First-principles data

Q: What does ωB97X-D3(BJ) give for an intermediate of the gas-phase ligand exchange Zr(N(CH3)2)4 + AlCl3 → Zr(N(CH3)2)3Cl + Al(N(CH3)2)Cl2 (singlet, with both the old and the new bonds, off the path)?
A: The entropy at 298 K and 1 bar relative to the separated reactants is -202.9 J/(mol K) and the total Hirshfeld charge on the first reactant's atoms is 0.19 e.